First-principles data

formula  system  functional  remark  result
Pca2_1 ZrO₂ (011) slab in vacuum (8 cation layers)  polar axis c, at -1.5% biaxial strain, bare, faces named by its polarization as cut  r2SCAN+rVV10  not checked against measurements; the film left that phase as it relaxed, and what it became depends on the search  excess energy per surface area (mean of both faces, relative to the equally strained crystal) 1.528 J/m²; energy relative to the bulk monoclinic (P21/c) phase without strain 490.1 meV per cation; vacuum level at the polarization's positive face minus that at its negative face 0.00 eV
a free-standing (001) film of 6 cation layers cut from tetragonal (P42/nmc) Hf0.5Zr0.5O2  indexed on a 3.6 × 3.6 × 5.2 Å cell, Hf and Zr in alternate planes, with 1 × (O replaced by 2 F) on each face per 26 Å² cell  one-shot HSE06 on r2SCAN+rVV10 orbitals and geometries  not checked against measurements; the film left that phase as it relaxed, and what it became depends on the search  excess energy per surface area (mean of both faces, relative to the crystal and free HF and H2O at 0 K) -0.444 J/m²; energy relative to the bulk monoclinic (P21/c) phase and free HF and H2O at 0 K 7.2 meV per cation; energy change from the bare film (per O replaced by 2 F, taking up HF and giving off H2O, negative if favorable) -2.786 eV
a free-standing (011) film of 8 cation layers cut from polar orthorhombic (Pca21) HfO2  polar axis c, with 1 × (O added as a peroxide) on each face per 37 Å² cell  LDA on r2SCAN+rVV10 geometries  not checked against measurements; includes the effect of the field from its faces' net charge; it may have no barrier to the lower form; only metastable  excess energy per surface area (mean of both faces, relative to the crystal and free O2 at 0 K) 1.844 J/m²; energy relative to the bulk monoclinic (P21/c) phase and free O2 at 0 K 583.0 meV per cation